Q: What does DFT (r2SCAN) give for H trapped at a vacancy of B in titanium diboride (#191) (H coordinated by 1 B) (remark: not checked against measurements)?
A: The Eb of interstitial H to the vacancy (no ZPE, Eb > 0 for attraction) is 1.74 eV and the interstitial H–vacancy binding energy including zero-point energy (positive = attractive) is 1.79 eV.

Task: estimate the HSE06 on r2SCAN geometries result for a Ga atom (neighbours O at 1.81, 1.83, 1.84 and 1.89 Å; nearest metal Zn at 3.09 Å; 2.44 Å from the defect) at interstitial H (charge +1; as a hydroxyl; nearest metals Zn at 2.2 Å, Ga at 2.4 Å, In at 2.7 Å, Ga at 2.8 Å and In at 2.9 Å) in amorphous InGaZnO4 (remark: such values missed their lab check; a learned potential made the glass).
Answer: C_Q (e²qQ/h) of ⁷¹Ga 19.0 MHz and asymmetry ηQ of the quadrupole coupling tensor 0.60

Task: estimate the DFT (r2SCAN) result for [1-100]-tilt (11-27) symmetric grain boundary in hexagonal close-packed rhenium (remark: not checked against measurements).
Answer: single-crystal cleavage work parallel to the boundary planes 7.09 J m⁻²

Task: estimate the HSE06 on r2SCAN geometries result for interstitial H (charge 0; as H on metal; nearest metals Zn at 1.7 Å, Zn at 2.0 Å, Zn at 3.0 Å, Zn at 3.2 Å and In at 3.3 Å) in amorphous In-Ga-Zn oxide (In:Ga:Zn = 1:1:4) (remark: not checked against measurements; a learned potential made the glass; the structure isn't a minimum in HSE06; this form is never the stable one in HSE06).
Answer: standard deviation of the full EPR spectrum due to In, Ga and H hyperfine splittings 17.3 mT, root-mean-square width of the entire electron spin resonance spectrum arising from indium, gallium and hydrogen hyperfine interactions (neglecting the nucleus that broadens it most) 3.1 mT and normalized participation ratio of the spin density (~160-atom cell) 0.036